First-principles data

| Formula | Functional | Shortest Al–Ni bond length between adsorbate and surface [Å] | Shortest Al-Al bond length at the adsorbate/surface interface [Å] | Shortest H–Ni bond length between adsorbate and surface [Å] | d_max(Al-H) within the adsorbate [Å] |
|---|---|---|---|---|---|
| AlH2 on the Al/Ni-terminated (110) surface of NiAl | rev-vdW-DF2 | 2.35 | 2.82 | 1.55 | 1.87 |